First-principles data

Formula; Space group; expt.; Theory; Formation energy per atom [eV/atom]
MgZn2BeO4; Pmn2_1; -; r2SCAN; -2.3
CdZn2O3; Cc; -; HSE06; -1.3
MgRh6As4; P-6m2; -; r2SCAN; -0.6
Sc3Sb2Se; C2/m; -; r2SCAN; -1.3
CdIn2Po4; I-4; -; r2SCAN+rVV10; -0.3
YHfPt6; P4/mmm; -; r2SCAN; -1.1
La4As3S; Cmmm; -; r2SCAN; -2.0
ScPt6Sn; P4/mmm; -; r2SCAN; -0.8
LaCuO2; P3m1; -; r2SCAN; -2.2
YCo2B2C; I4/mmm; -; PBEsol; -0.5
Ti4SiC2; P63/mmc; -; r2SCAN; -0.8
CsLaHgTe3; Cmcm; -; r2SCAN+rVV10; -1.3
CsSmSe4; P4/nbm; -; r2SCAN+rVV10; -1.4
Th4BS3; Cmmm; -; r2SCAN; -1.7
Zr2TaC3; Immm; -; r2SCAN; -0.9
InAl2P3; Imm2; -; r2SCAN+rVV10; -0.6
gamma-S3O9; Pna21; formation enthalpy = -447.4 kJ/mol for SO3 (γ, single crystal, 298 K); r2SCAN+rVV10; -1.2
ThFe4Co; P-6m2; -; r2SCAN; 0.0
Ca2SiSe4; Pnma; -; r2SCAN+rVV10; -1.5
Ce11O20; P-1; -; r2SCAN; -3.7
NdTbS3; Pnma; -; r2SCAN; -2.4
copper tantalum selenide; I-42m; -; r2SCAN+rVV10; -0.4
Er2NiIn2Sn4; Cmmm; -; r2SCAN+rVV10; -0.5
TiSnSi; C2/c; -; PBEsol; -0.3